DFT results

orthorhombic GaAlO$_{3}$ (Pna2$_{1}$), (010) slab; r2SCAN+rVV10; electron affinity χ from a semilocal functional: 3.95 eV; ionisation energy I at the semilocal level: 8.33 eV
LiCuSiS3 (P21), (001) surface; r2SCAN+rVV10; electron affinity χ from a semilocal functional: 2.95 eV; ionisation energy I at the semilocal level: 5.12 eV
monoclinic Zn$_{3}$TeS$_{2}$ (Cc), (010) slab; DFT (r2SCAN); electron affinity χ from a semilocal functional: 3.84 eV; ionisation energy I at the semilocal level: 5.81 eV
Rh2(SO4)3 (R-3), (01-12) surface; r2SCAN+rVV10; electron affinity χ from a semilocal functional: 5.97 eV; ionisation energy I at the semilocal level: 7.99 eV
orthorhombic In$_{2}$O$_{3}$ (Pnma), (010) slab; DFT (r2SCAN); electron affinity χ from a semilocal functional: 4.86 eV; ionisation energy I at the semilocal level: 5.76 eV [experiment: In2O3 (Ia-3): electron affinity = 4.5 eV, ionisation energy = 8.15 eV]
orthorhombic RbGa$_{2}$Al$_{5}$O$_{2}$N$_{6}$ (Cmc2$_{1}$), (010) slab; r2SCAN+rVV10; electron affinity χ from a semilocal functional: -2.32 eV; ionisation energy I at the semilocal level: 1.22 eV
NaGeSiN3 (Cc), (010) surface; r2SCAN+rVV10; electron affinity χ from a semilocal functional: 2.05 eV; ionisation energy I at the semilocal level: 4.52 eV
tetragonal K$_{4}$Na$_{4}$Tl$_{3}$InAl$_{4}$F$_{24}$ (P-42m), (001) slab; r2SCAN+rVV10 (remark: from the mean of two faces 0.4 eV apart; about 0.9 eV less on a face of like energy); electron affinity χ from a semilocal functional: 1.39 eV; ionisation energy I at the semilocal level: 5.76 eV
RaTiN2 (I-42d), (101) surface; r2SCAN+rVV10 (remark: about 0.7 eV more on a face of like energy; the crystal distorts in a learned potential); electron affinity χ from a semilocal functional: -0.09 eV; ionisation energy I at the semilocal level: 2.02 eV
monoclinic CaSnF$_{6}$ (P2$_{1}$/c), (001) slab; r2SCAN+rVV10; electron affinity χ from a semilocal functional: 4.26 eV; ionisation energy I at the semilocal level: 10.65 eV
orthorhombic GaVI$_{2}$Br (Pnma), (001) slab; r2SCAN+rVV10; electron affinity χ from a semilocal functional: 3.29 eV; ionisation energy I at the semilocal level: 5.00 eV
Cs3LiAg2TeS2 (P21/m), (001) surface; r2SCAN+rVV10; electron affinity χ from a semilocal functional: -0.20 eV; ionisation energy I at the semilocal level: 1.44 eV
β-AgI (P6$_{3}$mc), (11-20) slab; r2SCAN+rVV10; electron affinity χ from a semilocal functional: 4.12 eV; ionisation energy I at the semilocal level: 5.91 eV
hexagonal ScGaO$_{3}$ (P6$_{3}$cm), (11-20) slab; DFT (r2SCAN); electron affinity χ from a semilocal functional: 2.86 eV; ionisation energy I at the semilocal level: 6.79 eV
SiTeS (P21/c), (100) surface; r2SCAN+rVV10; electron affinity χ from a semilocal functional: 3.62 eV; ionisation energy I at the semilocal level: 5.60 eV
monoclinic Pb$_{2}$Hf$_{2}$Ge$_{11}$O$_{30}$ (C2/m), (111) slab; r2SCAN+rVV10; electron affinity χ from a semilocal functional: 6.29 eV; ionisation energy I at the semilocal level: 7.91 eV
rhombohedral Ta$_{2}$W$_{2}$O$_{11}$ (R-3m), (0001) slab; r2SCAN+rVV10; electron affinity χ from a semilocal functional: 5.96 eV; ionisation energy I at the semilocal level: 9.30 eV